Computed values

Formula & Space group & System & Theory & Remark & Result \\
\hline
TiO$_2$ & #225 & in the HfO$_2$ lattice & AM05 & - & elastic stiffness coefficient c$_{11}$ 408.2 GPa; elastic stiffness coefficient c$_{12}$ -16.06 GPa; elastic stiffness coefficient c$_{44}$ -1.04 GPa \\
LiAuCuAl & #216 & - & PET-OMat-S (machine-learned potential) & - & elastic stiffness coefficient c$_{11}$ 95.20 GPa; elastic stiffness coefficient c$_{12}$ 95.78 GPa; elastic stiffness coefficient c$_{44}$ 65.40 GPa \\
Ni$_3$Cu$_3$Sn$_2$ & #166 & - & MACE-MPA-0 (machine-learned potential) & - & elastic stiffness coefficient c$_{11}$ 221.1 GPa; elastic stiffness coefficient c$_{12}$ 109.2 GPa; elastic stiffness coefficient c$_{13}$ 80.35 GPa; elastic stiffness coefficient c$_{33}$ 230.3 GPa; elastic stiffness coefficient c$_{44}$ 23.47 GPa \\
Pd$_2$In$_7$Sn$_3$ & #156 & - & PET-OMat-S (machine-learned potential) & - & elastic stiffness coefficient c$_{11}$ 58.84 GPa; elastic stiffness coefficient c$_{12}$ 44.10 GPa; elastic stiffness coefficient c$_{13}$ 39.71 GPa; elastic stiffness coefficient c$_{33}$ 53.38 GPa; elastic stiffness coefficient c$_{44}$ 13.73 GPa \\
Ag$_2$Se & #225 & - & PET-OMat-S (machine-learned potential) & - & elastic stiffness coefficient c$_{11}$ 58.67 GPa; elastic stiffness coefficient c$_{12}$ 60.92 GPa; elastic stiffness coefficient c$_{44}$ 2.31 GPa \\
L12 Fe$_3$Pd & - & - & SevenNet-0 (machine-learned potential) & - & elastic stiffness coefficient c$_{11}$ 166.7 GPa; elastic stiffness coefficient c$_{12}$ 167.6 GPa; elastic stiffness coefficient c$_{44}$ 88.75 GPa \\
SrGeN2 & P4/nmm & - & MACE-MPA-0 (machine-learned potential) & - & elastic stiffness coefficient c$_{11}$ 135.8 GPa; elastic stiffness coefficient c$_{12}$ 136.0 GPa; elastic stiffness coefficient c$_{13}$ 49.97 GPa; elastic stiffness coefficient c$_{33}$ 209.2 GPa; elastic stiffness coefficient c$_{44}$ 44.54 GPa \\
ZrRh & Pm-3m & - & PET-OMat-S (machine-learned potential) & - & elastic stiffness coefficient c$_{11}$ 110.8 GPa; elastic stiffness coefficient c$_{12}$ 182.7 GPa; elastic stiffness coefficient c$_{44}$ 38.80 GPa \\
bcc Co & - & - & PET-OMat-S (machine-learned potential) & doubtful: the cell is unstable against strain in DFT & elastic stiffness coefficient c$_{11}$ 130.4 GPa; elastic stiffness coefficient c$_{12}$ 192.3 GPa; elastic stiffness coefficient c$_{44}$ 138.1 GPa \\
Cu3Bi & Fm-3m & - & PET-MAD-S 1.6 (machine-learned potential) & doubtful: the cell is unstable against strain in DFT & elastic stiffness coefficient c$_{11}$ 92.13 GPa; elastic stiffness coefficient c$_{12}$ 108.2 GPa; elastic stiffness coefficient c$_{44}$ -29.46 GPa \\
InCl & I4/mmm & - & r²SCAN+rVV10 & doubtful: the cell is unstable against strain in DFT & elastic stiffness coefficient c$_{11}$ 19.46 GPa; elastic stiffness coefficient c$_{12}$ 16.78 GPa; elastic stiffness coefficient c$_{13}$ 6.34 GPa; elastic stiffness coefficient c$_{33}$ 9.99 GPa; elastic stiffness coefficient c$_{44}$ -7.86 GPa \\
PtCu$_5$Al$_2$ & #166 & - & PET-OMAD-S (machine-learned potential) & - & elastic stiffness coefficient c$_{11}$ 247.7 GPa; elastic stiffness coefficient c$_{12}$ 122.6 GPa; elastic stiffness coefficient c$_{13}$ 87.59 GPa; elastic stiffness coefficient c$_{33}$ 288.7 GPa; elastic stiffness coefficient c$_{44}$ 29.75 GPa \\